Within r²SCAN, a S dopant on a F site in rhombohedral YOF is found to have a net atomic charge of S from Bader analysis, defect charge state +3 of 1.06 e.